DFT results

Calculations on BiAuSr (P-6m2) with DFT-r2SCAN yield a lowest zone-center optical phonon frequency (negative if imaginary) of -25.33 cm-1.
Calculations on Zn<sub>3</sub>HgMg<sub>2</sub>Te<sub>6</sub> (P3m1) with DFT-PBEsol yield a lowest zone-center optical phonon frequency (negative if imaginary) of 17.93 cm-1.
With MACE-MPA-0+D3(BJ) (machine-learned potential), we obtain for CClF<sub>3</sub> (Cmc2<sub>1</sub>) (P = 2 GPa) a lowest zone-center optical phonon frequency (negative if imaginary) of 62.28 cm-1.
With DFT-HSE06, we obtain for ordered Ba<sub>0.75</sub>Sr<sub>0.25</sub>O (Cmmm) a theoretical direct gap E<sub>g</sub>,dir of 3.395 eV.
Calculations on Zn<sub>4</sub>Hg<sub>2</sub>S<sub>5</sub>Se (R3m) (under biaxial strain of +2% in the (0001) plane) with CAM-B3LYP yield a cell volume per atom of 23 Å³/atom.
With DFT-r2SCAN, we obtain for ordered W<sub>0.75</sub>Mo<sub>0.25</sub> (Cmmm) a DOS near E<sub>F</sub> (about ±0.2 eV) of 0.429 states/eV per atom.
Calculations on Rh (P6<sub>3</sub>/mmc) with r²SCAN+SOC yield a DOS near E<sub>F</sub> (about ±0.2 eV) of 1.433 states/eV per atom and a Fermi velocity averaged over the Fermi surface of 4.189 10⁵ m/s.
With PET-MAD-S 1.6 (machine-learned potential), we obtain for HfNbTi2N2 (Pm) an arithmetic mean of the Voigt and Reuss shear moduli of 110.5 GPa, an aggregate Young's modulus Y (VRH) of 276.8 GPa, an isotropic Poisson ratio (VRH) of 0.253, a longitudinal wave velocity of the polycrystalline aggregate of 6.356 km/s, a polycrystalline transverse sound velocity of 3.657 km/s and a θ<sub>D</sub> from elastic constants of 511.2 K.
Calculations on Sb<sub>2</sub>O<sub>2</sub>Te (I4/mmm) with DFT-r2SCAN yield a cell volume per atom of 19 Å³/atom.
Calculations on Ga<sub>6</sub>InP<sub>7</sub> (I-4m2) (in the InGa<sub>6</sub>As<sub>7</sub> lattice) with HISS yield a theoretical band gap E<sub>g</sub> of 1.9 eV.
Calculations on AuGaTeSe (I212121) with DFT-HSE06 (remark: doubtful: the cell and its end members may not have kept one structure) yield an alloy formation enthalpy from the I-42d parent compounds AuGaTe<sub>2</sub> and AuGaSe<sub>2</sub> of 15.81 meV/atom.
With SCAN, we obtain for CaScS2 (R-3m) (remark: doubtful: it includes the strain energy of another functional's geometry) a formation enthalpy of -2.3 eV per atom.
Calculations on Tl<sub>2</sub>AlZn<sub>3</sub>Y<sub>3</sub>La<sub>3</sub> (Imm2) with MACE-MPA-0 (machine-learned potential) yield a formation enthalpy of -0.4 eV per atom.
Calculations on WNb<sub>2</sub> (C2/m) with SevenNet-l3i5 (machine-learned potential) yield a cell volume per atom of 18 Å³/atom.
With DFT-r2SCAN, we obtain for MgLiH<sub>3</sub> (R3c) a formation enthalpy of -0.3 eV per atom.
With DFT-HSE06, we obtain for ZnSr<sub>3</sub>N<sub>2</sub>O (P4/mmm) a theoretical band gap E<sub>g</sub> of 1.8 eV.